First-principles data

Calculations on the fluorine–yttrium complex (F_{O}–Y_{Hf}) in orthorhombic HfO₂ in Pca2₁ (charge -1, spin 1/2, on the O site with 3 Hf at a mean 2.10 Å, about C1 symmetry, nucleus: Hf with 6 O at 2.07 to 2.40 Å and 1 F at 2.16 Å, with the most spin) with PBEsol on HSE06 geometries (remark: hardly checked against measurements for such a metal; this charge is never the stable one; the electron may be partly the host's own; the orbital term is left out, and may be large; the isotropic part lacks core polarization) yield an A_iso(¹⁷⁷Hf) of 9.97 MHz and a dipolar ¹⁷⁷Hf hyperfine coupling constant T (A∥ = a_iso + 2T) of 7.14 MHz.